r²SCAN+rVV10 predicts that tetragonal AgMg2GaTe4 (#121) has a band gap pressure coefficient of 79.3 meV/GPa, a calculated slope of E_g versus the natural logarithm of volume of -3.41 eV, a calculated volume deformation potential of the minimum direct band gap of -3.43 eV and a bulk modulus of 43.0 GPa.
r2SCAN gives rhombohedral ZrH2Te (#160) a band gap pressure coefficient of -18.2 meV/GPa, a calculated slope of E_g versus the natural logarithm of volume of 1.62 eV, a calculated volume deformation potential of the minimum direct band gap of 0.59 eV and a bulk modulus of 88.8 GPa.
r²SCAN+rVV10 gives monoclinic Ca2Sb2S5 (#14) a band gap pressure coefficient of -102 meV/GPa, a calculated slope of E_g versus the natural logarithm of volume of 3.88 eV, a calculated volume deformation potential of the minimum direct band gap of 3.90 eV and a bulk modulus of 37.9 GPa.
r2SCAN gives orthorhombic SbO2 (#52) a band gap pressure coefficient of 46.8 meV/GPa, a calculated slope of E_g versus the natural logarithm of volume of -5.68 eV, a calculated volume deformation potential of the minimum direct band gap of -5.76 eV and a bulk modulus of 121 GPa. When SbO2 (β) is measured, the bulk modulus is 105 GPa.
r²SCAN+rVV10 gives C14H6CuN7 (C2221) a band gap pressure coefficient of -161 meV/GPa, a calculated slope of E_g versus the natural logarithm of volume of 1.53 eV, a calculated volume deformation potential of the minimum direct band gap of 0.56 eV and a bulk modulus of 9.5 GPa.
r²SCAN+U gives rhombohedral NiTi3Sb2(PO4)6 (#146) a band gap pressure coefficient of -13.0 meV/GPa, a calculated slope of E_g versus the natural logarithm of volume of 0.54 eV, a calculated volume deformation potential of the minimum direct band gap of 0.47 eV, a logarithmic volume derivative of the magnetic moment of 0.01 and a bulk modulus of 41.7 GPa.
r²SCAN+rVV10 gives hexagonal BaSb (#189) a band gap pressure coefficient of 5.8 meV/GPa, a calculated slope of E_g versus the natural logarithm of volume of -0.18 eV, a calculated volume deformation potential of the minimum direct band gap of 0.23 eV and a bulk modulus of 31.3 GPa.
r²SCAN+rVV10 predicts that C4H7NO6P2S2 (P-1) has a band gap pressure coefficient of -103 meV/GPa, a calculated slope of E_g versus the natural logarithm of volume of 2.55 eV, a calculated volume deformation potential of the minimum direct band gap of 1.79 eV and a bulk modulus of 24.7 GPa.
r²SCAN+rVV10 predicts that orthorhombic GeAsS (#52) has a band gap pressure coefficient of -60.4 meV/GPa, a calculated slope of E_g versus the natural logarithm of volume of 1.37 eV, a calculated volume deformation potential of the minimum direct band gap of 2.13 eV and a bulk modulus of 22.6 GPa.
r2SCAN predicts that rhombohedral Sr3SmRhO6 (#167) (remark: 4f levels left out) has a band gap pressure coefficient of 13.0 meV/GPa, a calculated slope of E_g versus the natural logarithm of volume of -1.49 eV, a calculated volume deformation potential of the minimum direct band gap of -1.66 eV and a bulk modulus of 115 GPa.
r²SCAN+U predicts that tetragonal Cr2VO5 (#141) has a band gap pressure coefficient of -4.5 meV/GPa, a calculated slope of E_g versus the natural logarithm of volume of 0.79 eV, a calculated volume deformation potential of the minimum direct band gap of 0.79 eV, a logarithmic volume derivative of the magnetic moment of 0.24 and a bulk modulus of 176 GPa.
r2SCAN predicts that monoclinic CaV4S8 (#8) has a band gap pressure coefficient of -33.7 meV/GPa, a calculated slope of E_g versus the natural logarithm of volume of 1.44 eV, a calculated volume deformation potential of the minimum direct band gap of 0.93 eV, a logarithmic volume derivative of the magnetic moment of 0.27 and a bulk modulus of 42.6 GPa.